Simulation summary

| Compound | Space group | Method | Result |
|---|---|---|---|
| Th2O3Se | P4/nmm | HSE06 | calculated bandgap energy 2.1 eV |
| BaOs$_2$P$_2$ | I4/mmm, no. 139 | linear response in PBEsol | electron-phonon mass enhancement parameter λ 0.28 |